When a (013)-oriented Mg$_{2}$PPd$_{6}$ surface [Immm] is calculated with r2SCAN, the work function is 4.43 eV.
We ran r2SCAN on a (112)-oriented HfSbZr surface [P4/nmm] and found that its work function is 3.81 eV.
We ran r2SCAN on a (10$\bar{1}$1)-oriented Al$_{6}$BFe$_{10}$ surface [P$\bar{3}$1m] and found that its work function is 4.19 eV.
When a (102)-oriented MoNb$_{2}$Ti$_{3}$ surface [P2$_{1}$/m] is calculated with r2SCAN, the work function is 3.41 eV.
When a (010)-oriented CrB-type vanadium monoboride surface is calculated with PBEsol, the work function is 3.93 eV.
We ran r²SCAN+rVV10 on the (11-1) surface of SrAu2Sb2 [P21/m] and found that its work function is 4.04 eV.
When a (321)-oriented A15 AuTa$_{3}$ surface [Pm$\bar{3}$n] is calculated with r2SCAN, the work function is 4.04 eV.
When a (10$\bar{1}$)-oriented AsGeW surface [C2/m] is calculated with r2SCAN, the work function is 4.86 eV.
We ran PBEsol on a (103)-oriented Bi$_{4}$La$_{5}$Se surface [Immm] and found that its work function is 3.44 eV.
We ran r²SCAN+D4 on the (01$\bar{1}$1) face of CdAs$_{2}$ (cadmium diarsenide) [P$\bar{3}$m1] and found that its work function is 4.00 eV.
We ran r2SCAN on the (310) face of Mn$_{3}$Si (trimanganese silicide) [Pm$\bar{3}$n] and found that its work function is 4.05 eV.
We ran r2SCAN on the (1-10) surface of Ni7PtSi8 [P-1] (no spin) and found that its work function is 4.52 eV.
We ran r2SCAN on a (221)-oriented ordered Rb$_{0.25}$Na$_{0.75}$Hg surface [Pmma] and found that its work function is 2.60 eV.
When the (301) surface of Nb4NiGe [I422] (no spin) is calculated with r2SCAN, the work function is 3.90 eV.
We ran r2SCAN on a (100)-oriented Au$_{4}$Pd$_{2}$Sr surface [I4/mmm] and found that its work function is 4.59 eV.
When a (010)-oriented GeMn$_{2}$Pt$_{5}$ surface [Pbam] is calculated with r²SCAN+rVV10, the work function is 5.06 eV.
When a (201)-oriented Fe$_{2}$Pd$_{5}$ surface [C2/c] is calculated with r2SCAN, the work function is 4.78 eV.
We ran r2SCAN on a (001)-oriented Ag$_{3}$Mg$_{5}$ surface [I4/mcm] and found that its work function is 3.68 eV.
We ran r2SCAN on the (01-12) surface of Hf3N [R-3c] and found that its work function is 3.83 eV.
When a (11$\bar{2}$0)-oriented Ag$_{3}$In$_{2}$ surface [P$\bar{3}$m1] is calculated with r2SCAN, the work function is 4.25 eV.
When a (110)-oriented SiTe$_{4}$Y$_{5}$ surface [I4/m] is calculated with r²SCAN+rVV10, the work function is 2.98 eV.
When the (11-22) surface of Lu5Pb3 [P63/mcm] is calculated with r2SCAN, the work function is 3.60 eV.
We ran PBEsol on a (170)-oriented CaCuIn$_{2}$ surface [Cmcm] and found that its work function is 3.33 eV.
When the (10-17) surface of Tb2CTe [R-3m] is calculated with r2SCAN, the work function is 4.22 eV.
We ran r2SCAN on a (112)-oriented Pd$_{12}$Y$_{3}$Zr surface [P4/mmm] and found that its work function is 4.01 eV.
We ran r2SCAN on a (101)-oriented N$_{4}$Ti$_{2}$Y$_{3}$ surface [C2/m] and found that its work function is 2.89 eV.
When the (11$\bar{2}$0) face of Cs$_{3}$O (tricesium monoxide) [P6$_{3}$/mcm] is calculated with r²SCAN+rVV10, the work function is 1.80 eV.
We ran r²SCAN+rVV10 on a (116)-oriented As$_{2}$InNi$_{7}$ surface [I4/mmm] (spin-restricted) and found that its work function is 4.82 eV.
We ran r2SCAN on a (110)-oriented face-centered cubic zirconium surface and found that its work function is 3.17 eV. In the lab, Zr (P63/mmc) shows a work function of 4.05 eV (thermionic).
We ran r2SCAN on a (010)-oriented HfN$_{5}$Ti$_{5}$ surface [C2/m] and found that its work function is 2.69 eV.
We ran r2SCAN on a (211)-oriented Ir$_{3}$Pa surface [Pm$\bar{3}$m] and found that its work function is 4.11 eV.
We ran r2SCAN on a (10$\bar{1}$)-oriented C$_{3}$Te$_{2}$Y$_{6}$ surface [C2/m] and found that its work function is 2.93 eV.